Computed values

Formula & Space group & System & Method & Calculated band-gap energy [eV] & experimental value \\
\hline
Cu$_{2}$FePt & No. 119 & - & DFT (PBEsol) & 0.00 & - \\
Ga$_{2}$O$_{4}$Sr & No. 62 & same cell size and shape as CaGa$_{2}$O$_{4}$ & hybrid DFT (HSE06) & 5.25 & unstrained Ga2O4Sr (phase not stated): optical gap = 4.7 eV (optical absorption) \\
naquite (FeSi) & - & - & GW (G0W0 from PBE) & 0.28 & band gap = 0.04 eV (approximate value, correlation-induced gap) \\
Co$_{3}$Mn$_{3}$Ni$_{2}$ & No. 71 & (100) biaxial strain, ε$_{∥}$ = +3%, ε$_{⊥}$ = 0 & hybrid DFT (HSE06) & 0.00 & - \\